Calculated properties

According to r²SCAN, SbBO4 (I41/amd) (at 600 K) has a 50% quantile of the κ$_L$-weighted phonon frequency distribution of 103 cm^-1 and a 90% quantile of the κ$_L$-weighted phonon frequency distribution of 337 cm^-1. At the HSE06 with spin–orbit coupling level, monoclinic AgAuTeSe$_3$ (P2$_1$/m) shows a σ/τ in the direction of maximum conductivity at zero doping and T = 300 K of 0.0066 ×10¹⁸ per Ω m s, a σ/τ in the direction of maximum conductivity at zero doping and T = 600 K of 0.28 ×10¹⁸ per Ω m s, a σ/τ in the direction of maximum conductivity at zero doping and T = 900 K of 1.3 ×10¹⁸ per Ω m s, a second-highest principal conductivity over scattering time at 300 K without doping of 0.0055 ×10¹⁸ per Ω m s, a second-highest principal conductivity over scattering time at 600 K without doping of 0.23 ×10¹⁸ per Ω m s and a second-highest principal conductivity over scattering time at 900 K without doping of 1.1 ×10¹⁸ per Ω m s. At the r²SCAN with spin–orbit coupling level, electrons in Y2WO6 (P2/c) (remark: The electrons are so heavy that they may hop rather than move in bands, which the calculation assumes) shows a thermopower at 600 K for a doping level of 1e+18 cm⁻³ of -808 μV/K, a thermopower at 600 K for a doping level of 1e+19 cm⁻³ of -609 μV/K, a thermopower at 600 K for a doping level of 1e+20 cm⁻³ of -410 μV/K and a thermopower at 600 K for a doping level of 1e+21 cm⁻³ of -210 μV/K. According to HSE06 with spin–orbit coupling, electrons in PN2H (P212121) has a thermopower at 600 K for a doping level of 1e+18 cm⁻³ of -641 μV/K, a thermopower at 600 K for a doping level of 1e+19 cm⁻³ of -444 μV/K, a thermopower at 600 K for a doping level of 1e+20 cm⁻³ of -259 μV/K and a thermopower at 600 K for a doping level of 1e+21 cm⁻³ of -101 μV/K.